formula & symmetry & functional & cell parameter a [Å] & cell parameter along the b axis [Å] & c [Å] & volumetric mass density [g/cm³] & mean NN distance [Å] \\
\hline
Ga5P2As3 & Imm2 & r²SCAN & 3.945 & 19.73 & 5.574 & 4.863 & 2.394 \\